Computed values

CsNiS (space group C2/m); r2SCAN+rVV10; volume 26 Å³/atom
IrVGe (space group No. 187); DFT-r2SCAN; volume 14 Å³/atom